Compound, Space group, Case, Functional, Remark, Result
Sb2SeTe2, -, isolated sheet, hybrid DFT (HSE06), doubtful, EA 4.0 eV
MoSe2, -, isolated sheet, DFT (LDA), -, ionisation energy 5.6 eV
Be4CuCd, F-43m, -, SCAN, doubtful: it includes the strain energy of another functional's geometry, formation energy per atom 0.0 eV/atom
Li2MgAg, Pmmm, 3/3 superlattice, SevenNet-0 (machine-learned potential), -, compression modulus 30 GPa